When GaZn2Ag in P4/mmm is calculated with r²SCAN+D4+SOC, the computed band gap is 0.00 eV.
When the (11-20) surface plane of AcNaPo2 in R-3m (t_film = 12.0 Å) is calculated with HSE, the computed band gap is 1.67 eV.